DFT results

[DD-RSH-CAM] B1 N1 (#216), tantalum at an interstitial site (remark: the guest may have taken a host atom's site): r_min(Ta–N), charge state q = +3 = 1.84 Å, r_min(Ta–N), charge state q = 0 = 1.86 Å